Simulation summary

tetragonal Bi2Cu2O2SSe (P4mm)
functional: HSE06+D3(BJ)
electron effective mass: 0.31 electron masses

tetragonal MgRbAs (P4/nmm)
functional: PBEsol+D3
electron effective mass: 0.13 electron masses

monoclinic Ag2K2Rb2AsP (Pm)
functional: r²SCAN
electron effective mass: 0.42 electron masses

monoclinic ZnMgCa4P2As2 (Cm)
functional: r²SCAN+D3(BJ)
electron effective mass: 0.36 electron masses

monoclinic BiSbO4 (Cm)
functional: r²SCAN
electron effective mass: 1.27 electron masses

monoclinic AsSeI (P2_1/m)
functional: r²SCAN+D3(BJ)
electron effective mass: 0.23 electron masses

orthorhombic CdCuKS2 (Cmme)
functional: GGA-PBEsol
electron effective mass: 0.39 electron masses

Ag4Ti2SeSTe4 (Cm)
functional: r²SCAN+SOC
remark: doubtful: the gap is so narrow that the bands may be inverted
electron effective mass: 0.64 electron masses

monoclinic AlGa2PAs2 (Cm)
functional: r²SCAN
remark: doubtful
electron effective mass: 0.23 electron masses

Y2O2ClBr (P4mm)
functional: SOGGA
electron effective mass: 0.83 electron masses

cubic AlNaCs2Br6 (Fm-3m)
functional: r²SCAN
electron effective mass: 0.37 electron masses

cubic SnRhZrLi (F-43m)
functional: r²SCAN
electron effective mass: 2.62 electron masses